Computed values

We ran r2SCAN with the RPA's correction on a neutral vacant Fe site in tetragonal Mn2Fe5Al (I4/mmm) and found that its energy of a vacancy of Fe with the RPA's correction is 1.31 eV.